Calculated properties

## Sn2PbTe3 in P6322, #182
r2SCAN results
density of states within about 0.4 eV of the Fermi level: 0.150 states/eV per atom
highest zone-centre vibration of the computed cell: 123.7 cm⁻¹

## Au3In in Pm-3m
HSE06 results
density of states within about 0.4 eV of the Fermi level: 0.263 states/eV per atom
highest zone-centre vibration of the computed cell: 140.2 cm⁻¹

## CoNiCu4 in P2/m
r2SCAN results
density of states within about 0.4 eV of the Fermi level: 0.524 states/eV per atom
spin polarisation near the Fermi level: -38.89 %
highest zone-centre vibration of the computed cell: 278.2 cm⁻¹
largest spin moment on one atom: 1.973 μB
energy of mixing from NiCu2 and CoCu2 in the P-3m1 structure: 1.053 meV/atom

## CuPSe in Pnma, #62
LAK results
density of states within about 0.4 eV of the Fermi level: 0.175 states/eV per atom

## Zn3CoN in P4/mmm, #123
PBEsol+SOC results
density of states within about 0.4 eV of the Fermi level: 0.429 states/eV per atom
largest spin moment on one atom: 0.583 μB
largest orbital moment on one atom, in size: 0.025 μB

## InGaAl4N4P2 in Cm, #8
vdW-DF-cx results
density of states within about 0.4 eV of the Fermi level: 0.074 states/eV per atom

## TiTe2 in Pbcn
HSE06 results
density of states within about 0.4 eV of the Fermi level: 0.435 states/eV per atom

## Sc4HfTiIr6 in C2/m, #12, (100) in-plane biaxial strain of +0.5%
PBEsol results
density of states within about 0.4 eV of the Fermi level: 0.482 states/eV per atom
energy relative to the unstrained cell: 0.790 meV/atom
mean in-plane stress, positive in tension: 1.622 GPa